Calculated properties

hybrid DFT (HSE06) gives CrPd$_{2}$Ag in P4/mmm, No. 123 (external pressure of 16 GPa) a net magnetic moment μ of 0.9 μB/atom.